Crystal	Space group	Functional	Remark	Highest phonon wavenumber at q = 0 (without LO–TO splitting) [cm-1]
Al₂NP	P-4m2	PET-OMAD-S (machine-learned potential)	without LO-TO splitting	533